Computed values

At the r2SCAN level, trigonal LaLuO$_{3}$ (P3m1) shows a Debye temperature from elastic wave velocities of 281.2 K.